formula, case, theory, remark, result
transformation of V(O)(OH)2(OV(O)(OH)2) into V(O)Cl(OH)2 and V(O)(OH)3 by reaction with HCl under aqueous conditions, "undissociated molecules at 1 mol/L in pure water, no explicit solvent", ωB97M-V/C-PCM//B3LYP-D4, checked against only a few measurements, Gibbs energy of reaction at 25 °C -13.0 kJ/mol
"*SiFCH3 → *SiCH3 + *F on t-MoSi2(112) (tetragonal phase, Si-terminated)", -, rev-vdW-DF2, this method missed its lab check, activation barrier from the adsorbed reactant 0.68 eV